Simulation summary

[r²SCAN+rVV10] clean (111) surface of iridium, surface Ir atom (bonded to 9 Ir, and to Si of the adsorbate; 0.1 Å above the adsorbate-free surface's top heavy atom) beside reacted trisilylamine (split into H3NSi3 (on Ir) and 6 × H (on Ir)), surface coverage 0.98 nm⁻² (remark: other products may be lower): shortest Ir–Ir bond length = 2.65 Å, longest Ir–Ir bond length = 2.79 Å, interatomic distance of the Ir-Si bond (substrate to adsorbate) = 2.31 Å